DFT results

We ran rev-vdW-DF2 on the reaction CH3NH2* → CH3* + NH2* on Ir(111) (remark: this method missed its lab check; a stray imaginary mode, so a lower structure may lie near) and found that its energy barrier for the surface reaction from the adsorbed initial state is 2.52 eV and its transition-state energy relative to the gas-phase reactant is 0.99 eV.